Simulation summary

monolayer WSe₂ capped with amorphous HfO₂, Se atom (bonded to 3 W at 2.52 to 2.56 Å; 3.0 Å from the defect's centre; 1.8 Å into the monolayer WSe2 from the interface) at a Se vacancy (charge -2; 1.6 Å into the monolayer WSe2 from the interface) in a stack by PBEsol ΔSCF on HSE06+D3(BJ) geometries (remark: atoms' shifts narrowly missed their lab check; one small model of the interface) => core-level Se 3d binding-energy shift (relative to the same atom without the defect) -0.66 eV, initial-state part of the Se 3d shift (relative to the same atom without the defect) -0.68 eV, final-state (screening) part of the Se 3d shift (relative to the same atom without the defect) 0.02 eV
diamond cubic Si, Se–S complex (Se_Si–S_Si), charge 0, atom: Se with 3 Si at 2.41 to 2.42 Å, part of the defect by PBEsol ΔSCF on r2SCAN geometries (remark: such values missed their lab check, which had only other elements; one k-point can split like atoms by about 0.3 eV; less sure, as charge may have moved towards the hole) => core-level Se 3d binding-energy shift (relative to Se on Si's site at charge 0) -0.46 eV
2H-WSe₂, tungsten–selenium divacancy (Vac_W–Vac_Se), 2H polytype, at the measured lattice, charge 0, atom: Se with 2 W at 2.49 to 2.50 Å and 1 Se at 3.14 Å, 2.6 Å from the defect by r2SCAN ΔSCF (remark: such values missed their lab check, which had only other elements) => core-level Se 3d binding-energy shift (relative to the perfect crystal) -0.96 eV, initial-state part of the Se 3d shift (relative to the perfect crystal) -0.69 eV, final-state (screening) part of the Se 3d shift (relative to the perfect crystal) -0.27 eV